## CsNb(PO4)2 (space group C2/m)
r²SCAN + SOC results
valence spin splitting: 0.00 meV
valence spin splitting coefficient α: 0.00 eV Å
conduction spin splitting: 0.00 meV
conduction spin splitting coefficient α: 0.00 eV Å

## Ce5PuN6 (cerium plutonium nitride) (space group C2/m)
DFT-r2SCAN results
volume: 16.2 Å³/atom

## TiNbB3 (titanium niobium boride) (space group Cmcm)
DFT-r2SCAN results
elastic constant (C11): 477 GPa
elastic constant (C12): 137 GPa
elastic constant (C13): 128 GPa
elastic constant (C22): 594 GPa
elastic constant (C23): 96.8 GPa
elastic constant (C33): 615 GPa

## HfTiCu2Ge4 (hafnium titanium copper germanide) (space group P4mm)
DFT-r2SCAN results
interband ε2 (0.5 eV): 43
interband ε2 (0.75 eV): 28
interband ε2 (1 eV): 28
interband ε2 (1.25 eV): 38
interband ε2 (1.5 eV): 33
interband ε2 (2 eV): 25

## Ca2ScAlSe5 (calcium scandium aluminum selenide) (space group Cmc21)
DFT-r2SCAN results
electron effective mass: 0.63 m_e

## intermetallic MgZr3Mn2 (space group P4/mmm)
DFT-r2SCAN results
interband ε2 (0.5 eV): 45
interband ε2 (0.75 eV): 38
interband ε2 (1 eV): 30
interband ε2 (1.25 eV): 27
interband ε2 (1.5 eV): 28
interband ε2 (2 eV): 19

## Cd2Fe2O7 (space group Fd-3m)
r²SCAN+U results
energy above hull: 126 meV/atom
density: 6.25 g/cm³

## CrSiAsO (space group Pmc21)
DFT-r2SCAN results
volume: 16.0 Å³/atom

## C8H8Br2O6 (space group P21/c)
r²SCAN+rVV10 results
electrons per atom (filled shells, Br 4p): 5.0
band centre from the valence band top (filled shells, Br 4p): -2.07 eV

## LaCm3(PO4)4 (space group Cm)
r²SCAN shifted to the HSE06 gap results
refractive index at long wavelengths: 1.74
electronic permittivity: 3.04
refractive index at 589 nm: 1.76
birefringence at long wavelengths: 0.069
birefringence at 589 nm: 0.071
Abbe number: 75

## K2TlCdF5 (space group Immm)
DFT-HSE06 results
calculated least direct gap: 6.16 eV
calculated band gap with spin-orbit coupling: 5.76 eV
calculated least direct gap with spin-orbit coupling: 5.88 eV

## V3SiB4 (space group Pmmm)
DFT-r2SCAN results
nearest neighbours (B–B): 1.74 Å
nearest neighbours (Si–B): 2.13 Å
nearest neighbours (V–B): 2.21 Å